First-principles data

According to DFT-r2SCAN, hexagonal Ti-Ni-Ga compound TiNiGa (P-62m) has a magnetic moment of 0.00 μ_B/atom.
According to r²SCAN+U+rVV10, triclinic TlCoMnCl6 (thallium cobalt manganese chloride) (P1) has a magnetic moment of 0.11 μ_B/atom.
According to r²SCAN+rVV10, Gd2O2IBr (P4mm) has a magnetic moment of 0.00 μ_B/atom.
At the DFT-r2SCAN level, tetragonal Mo-Cr-Ni compound MoCrNi14 (P4/mmm) shows a magnetic moment of 0.18 μ_B/atom.
At the DFT-r2SCAN level, tetragonal InPuOS2 (P4/nmm) shows a magnetic moment of 0.92 μ_B/atom.
At the r²SCAN+U+rVV10 level, ScCrCl6 (C2) shows a magnetic moment of 0.38 μ_B/atom.
At the DFT-r2SCAN level, hexagonal Sr-Ca-Mg compound Sr2Ca6Mg (P-6m2) shows a magnetic moment of 0.03 μ_B/atom.
At the DFT-r2SCAN level, trigonal Ba3Sc2AmO9 (barium scandium americium oxide) (P-3m1) shows a magnetic moment of 0.00 μ_B/atom.
At the DFT-r2SCAN level, orthorhombic Zr-Ta-Fe compound ZrTaFe (Imma) shows a magnetic moment of 0.00 μ_B/atom.
At the DFT-r2SCAN level, monoclinic Ni-Pd compound NiPd (C2/m) shows a magnetic moment of 0.57 μ_B/atom.
According to DFT-r2SCAN, cubic CdMnCr4Se8 (cadmium manganese chromium selenide) (F-43m) has a magnetic moment of 1.21 μ_B/atom.
According to DFT-r2SCAN, Ni12PtSb3 (P4/mmm) has a magnetic moment of 0.12 μ_B/atom.
According to DFT-r2SCAN, CrAu3 (P63/mmc) has a magnetic moment of 0.00 μ_B/atom.
At the DFT-r2SCAN level, orthorhombic Ti-Nb-Au compound Ti6Nb5Au (Immm) shows a magnetic moment of 0.00 μ_B/atom.
At the DFT-r2SCAN level, orthorhombic Y-In-Al compound Y8InAl2 (Immm) shows a magnetic moment of 0.00 μ_B/atom.
According to r²SCAN+U, tetragonal LiFeGaF6 (lithium iron gallium fluoride) (P4_2nm) has a magnetic moment of 0.00 μ_B/atom.
At the DFT-r2SCAN level, orthorhombic Ti-Cu-Ga compound Ti3Cu3Ga2 (Pmmm) shows a magnetic moment of 0.21 μ_B/atom.
At the DFT-r2SCAN level, trigonal Nb3Mn8Si (niobium manganese silicide) (P3m1) shows a magnetic moment of 0.00 μ_B/atom.
According to DFT-r2SCAN, Cu3CoCr8Se16 (P-4m2) has a magnetic moment of 0.68 μ_B/atom.
At the r²SCAN+U level, Co2FeF6 (C2/m) shows a magnetic moment of 0.22 μ_B/atom.
According to DFT-r2SCAN, orthorhombic V-Co-Ni compound V2Co3Ni3 (Pmmm) has a magnetic moment of 0.10 μ_B/atom.
According to DFT-r2SCAN, cubic Fe-Co compound Fe3Co5 (Im-3m) has a magnetic moment of 2.28 μ_B/atom.
According to r²SCAN+U, Cs3UCl8 (P63mc) has a magnetic moment of 0.08 μ_B/atom.
According to DFT-r2SCAN, tetragonal Hf-Ti-V compound HfTi2V (P4/mmm) has a magnetic moment of 0.00 μ_B/atom.